With hybrid DFT (HSE06), we obtain for trigonal Hg₄Zn₂S₃Se₃ [P3m1] (under biaxial strain of -2.25% in the (0001) plane) a calculated band-gap energy of 0.36 eV. With HISS, we obtain for hexagonal Hf₆PtAl₂ [P-62m] (under biaxial strain of -3% in the (11-20) plane) a mean density of states in a window of roughly ±0.2 eV centred on E_F of 0.499 states/eV per atom, an energy relative to the unstrained structure of 28.74 meV/atom and an average in-plane normal stress (+ tensile, − compressive) of -8.001 GPa. With DFT (PBEsol), we obtain for ZrRuZnIn [F-43m] a calculated band-gap energy of 0.00 eV. With DFT (r2SCAN), we obtain for monoclinic Ba₂MgCaSe₄ [P2/m] (remark: without LO-TO splitting) a top zone-centre optical mode of 221 cm⁻¹.